Calculated properties

* cubic BaTiO₃, (211) surface plane: DFT (r2SCAN) ΔE_ads of undissociated H₂ at the r²SCAN level -0.08 eV
* Ca₂Au₄Zn₃ [Cmcm], (001) surface plane: DFT (r2SCAN) ΔE_ads of undissociated H₂ at the r²SCAN level -0.08 eV